## surface reaction CH3CH2CH2CH2_ads → CH3CH2CH2CH_ads + H_ads on RuAl(110), Al/Ru termination
harmonic transition-state theory on rev-vdW-DF2 results
remark: this method missed its lab check on barriers
200 °C forward rate constant, log10(k/s⁻¹): 11.7
300 °C forward rate constant, log10(k/s⁻¹): 12.0
400 °C forward rate constant, log10(k/s⁻¹): 12.2
log10 of the reverse rate coefficient in s⁻¹ per surface site at 300 °C, for unit coverages of the reacting species: 8.7